Calculated properties

hexagonal boron nitride, N_B-N_B complex, at the measured lattice, charge -1, spin 1/2, about C1 symmetry, nucleus: B with 3 N at 1.43 to 1.45 Å, 2.43 Å from the atom with the most spin | r2SCAN on HSE06 geometries (remark: a lower, rearranged state exists) | quadrupole coupling eQVzz/h of ¹¹B 3.60 MHz | net spin on the atom (in its Voronoi cell) 0.013 electrons